DFT results

According to r2SCAN on HSE06 geometries, boron incorporated on the silicon sublattice in beta-silicon nitride (charge 0, spin 1/2, about Cs symmetry, nucleus: N with 3 Si at 1.74 to 1.75 Å, 2.81 Å from the atom with the most spin, mean of 2 alike) (remark: in a test radical the isotropic part was over 25% off the all-electron value) has an isotropic hyperfine parameter A_iso of ¹⁴N of 7.40 MHz and a ¹⁴N anisotropic hyperfine constant b (A∥ = a + 2b) of 5.27 MHz.